First-principles data

Pb7SeTe6 (space group C2/m) (+0.8% biaxial strain in the (001) plane) was studied in PET-OMat-S (machine-learned potential), where its atomic volume equals 34.9 Å^3/atom.